{"compound": "cubic calcium ruthenium trioxide", "method": "PBE", "net magnetic moment [μB/atom]": 0.40}
{"compound": "pyrophanite (manganese metatitanate)", "system": "(0001) biaxial strain, ε = -3%", "method": "PBE", "net magnetic moment [μB/atom]": 0.00}
{"compound": "trigonal Mn2Zn2Ta2O9", "space_group": "P-3c1", "method": "r2SCAN", "net magnetic moment [μB/atom]": 0.00}
{"compound": "hexagonal NbMo2VS8", "space_group": "P-6m2", "method": "LDA", "net magnetic moment [μB/atom]": 0.00}